First-principles data

1. CsRbGa2Cl8 (R-3): r²SCAN+rVV10 absolute value of eQV_zz/h at the rubidium nucleus 1.71 MHz, highest Rb NQR frequency 0.856 MHz, electric field gradient (EFG) Vzz at gallium nuclei -0.45 ×10²¹ V/m², quadrupole asymmetry parameter for gallium 0.00, absolute value of eQV_zz/h at the gallium nucleus 1.87 MHz, highest Ga NQR frequency 0.936 MHz
2. Hf2TaIn (P4/mmm): DFT-r2SCAN absolute value of eQV_zz/h at the tantalum nucleus 2353 MHz, highest Ta NQR frequency 504 MHz, electric field gradient (EFG) Vzz at indium nuclei -4.69 ×10²¹ V/m², quadrupole asymmetry parameter for indium 0.00, absolute value of eQV_zz/h at the indium nucleus 87.5 MHz, highest In NQR frequency 14.6 MHz
3. Ba2InOsO6 (Fm-3m): DFT-r2SCAN absolute value of eQV_zz/h at the indium nucleus 0.220 MHz, highest In NQR frequency 0.037 MHz, electric field gradient (EFG) Vzz at oxygen nuclei 9.43 ×10²¹ V/m², quadrupole asymmetry parameter for oxygen 0.01, absolute value of eQV_zz/h at the oxygen nucleus 5.84 MHz, highest O NQR frequency 1.75 MHz
4. ScMg2Cu (I4/mmm): DFT-r2SCAN absolute value of eQV_zz/h at the copper nucleus 1.97 MHz, highest Cu NQR frequency 0.986 MHz
5. ZnInGa2 (P2_1/m): DFT-r2SCAN absolute value of eQV_zz/h at the indium nucleus 131 MHz, highest In NQR frequency 20.7 MHz, electric field gradient (EFG) Vzz at gallium nuclei 2.01 ×10²¹ V/m², quadrupole asymmetry parameter for gallium 0.14, absolute value of eQV_zz/h at the gallium nucleus 8.32 MHz, highest Ga NQR frequency 4.17 MHz
6. GeVO4 (I4_1md): r²SCAN+U absolute value of eQV_zz/h at the vanadium nucleus 6.75 MHz, highest V NQR frequency 1.42 MHz
7. Mg14ZnCrO16 (Pmmm): r²SCAN+U absolute value of eQV_zz/h at the chromium nucleus 30.3 MHz, highest Cr NQR frequency 17.3 MHz
8. Gd2Cu2O2SeS (P4mm): DFT-r2SCAN absolute value of eQV_zz/h at the sulfur nucleus 3.29 MHz, highest S NQR frequency 1.65 MHz
9. Ba2Au7Ga (P-4m2): DFT-r2SCAN absolute value of eQV_zz/h at the gallium nucleus 11.7 MHz, highest Ga NQR frequency 5.87 MHz
10. Sr2NiPt4Ga3 (P-4m2): DFT-r2SCAN absolute value of eQV_zz/h at the nickel nucleus 1.24 MHz, highest Ni NQR frequency 0.622 MHz
11. Ba2LaMnSe5 (Cmc2_1): r²SCAN+rVV10 absolute value of eQV_zz/h at the manganese nucleus 42.0 MHz, highest Mn NQR frequency 11.5 MHz
12. Ca4La2As3O2 (I4/mmm): DFT-r2SCAN absolute value of eQV_zz/h at the lanthanum nucleus 66.0 MHz, highest La NQR frequency 14.1 MHz, electric field gradient (EFG) Vzz at oxygen nuclei -0.43 ×10²¹ V/m², quadrupole asymmetry parameter for oxygen 0.00, absolute value of eQV_zz/h at the oxygen nucleus 0.263 MHz, highest O NQR frequency 0.079 MHz
13. La2MgAu3Ga4 (P-4m2): DFT-r2SCAN absolute value of eQV_zz/h at the magnesium nucleus 4.67 MHz, highest Mg NQR frequency 1.40 MHz
14. CaLaFeTiO6 (Pc): r²SCAN+U absolute value of eQV_zz/h at the titanium nucleus 2.90 MHz, highest Ti NQR frequency 0.574 MHz
15. Rb2MgPd2O6 (C2/m): DFT-r2SCAN absolute value of eQV_zz/h at the magnesium nucleus 6.76 MHz, highest Mg NQR frequency 2.02 MHz
16. ScPd2Si2 (I4/mmm): DFT-r2SCAN absolute value of eQV_zz/h at the palladium nucleus 25.9 MHz, highest Pd NQR frequency 7.78 MHz, electric field gradient (EFG) Vzz at silicon nuclei -0.48 ×10²¹ V/m², quadrupole asymmetry parameter for silicon 0.00
17. BaVOF4 (Pca2_1): r²SCAN+U absolute value of eQV_zz/h at the vanadium nucleus 4.89 MHz, highest V NQR frequency 1.04 MHz, electric field gradient (EFG) Vzz at oxygen nuclei -2.04 ×10²¹ V/m², quadrupole asymmetry parameter for oxygen 0.94, absolute value of eQV_zz/h at the oxygen nucleus 1.26 MHz, highest O NQR frequency 0.337 MHz
18. Nb2MnRh9 (P4/mmm): DFT-r2SCAN absolute value of eQV_zz/h at the manganese nucleus 2.35 MHz, highest Mn NQR frequency 0.706 MHz
19. BaNiAgP (P4/nmm): DFT-r2SCAN absolute value of eQV_zz/h at the nickel nucleus 3.64 MHz, highest Ni NQR frequency 1.82 MHz, electric field gradient (EFG) Vzz at silver nuclei 13.1 ×10²¹ V/m², quadrupole asymmetry parameter for silver 0.00, electric field gradient (EFG) Vzz at phosphorus nuclei 0.43 ×10²¹ V/m², quadrupole asymmetry parameter for phosphorus 0.00
20. NaCa2ScBr8 (P2/m): r²SCAN+rVV10 absolute value of eQV_zz/h at the calcium nucleus 0.804 MHz, highest Ca NQR frequency 0.167 MHz, electric field gradient (EFG) Vzz at scandium nuclei 1.98 ×10²¹ V/m², quadrupole asymmetry parameter for scandium 0.00, absolute value of eQV_zz/h at the scandium nucleus 10.5 MHz, highest Sc NQR frequency 2.25 MHz
21. KNaPt(CN)4·3H2O (Cc): r²SCAN+rVV10 absolute value of eQV_zz/h at the sodium nucleus 2.04 MHz, highest Na NQR frequency 1.10 MHz
22. Y2Fe2B2CN (P4mm): DFT-r2SCAN absolute value of eQV_zz/h at the nitrogen nucleus 0.719 MHz, highest N NQR frequency 0.539 MHz
23. BaAg2CrS4 (I222): DFT-r2SCAN absolute value of eQV_zz/h at the sulfur nucleus 10.2 MHz, highest S NQR frequency 5.15 MHz
24. Np2ONS (P3m1): DFT-r2SCAN absolute value of eQV_zz/h at the nitrogen nucleus 0.250 MHz, highest N NQR frequency 0.188 MHz, electric field gradient (EFG) Vzz at sulfur nuclei 1.25 ×10²¹ V/m², quadrupole asymmetry parameter for sulfur 0.00, absolute value of eQV_zz/h at the sulfur nucleus 2.10 MHz, highest S NQR frequency 1.05 MHz